{"formula": "CoNi", "sg": "Pnma", "xc": "r2SCAN meta-GGA", "plasma frequency [eV]": 6.71, "rms Fermi velocity [×10⁵ m/s]": 5.31, "resistivity times mean free path [×10⁻¹⁶ Ω m²]": 7.37, "lowest plasma frequency [eV]": 6.59, "highest plasma frequency [eV]": 6.85, "resistivity times mean free path along best axis [×10⁻¹⁶ Ω m²]": 6.95}